Simulation summary

compound & case & functional & remark & VBM of the upper half of the slab vs. vacuum [eV] & lowest unoccupied eigenvalue of the upper half of the slab, aligned to the vacuum level [eV] \\
\hline
rearranged form of hydroxylated tetragonal SrTiO3(001), SrO-ended, with OH that bridge two Sr and lattice OH & simulation cell with a 1.21 nm² cross-section parallel to the surface & HSE06//r2SCAN+rVV10 & - & -5.66 & -1.96 \\
initially bare Si(111), with adatoms and rest atoms (2×2), after adsorbing 1.3 Br per nm² & 1.53 nm² cell & HSE06//r2SCAN+rVV10 & r2SCAN+rVV10 missed its lab check on level shifts & -4.95 & -4.43 \\